Computed values

| Crystal | Symmetry | Functional | Formation energy [eV atom⁻¹] |
|---|---|---|---|
| ZnPb4S3Se2 | R3m | HSE06 | -0.55 |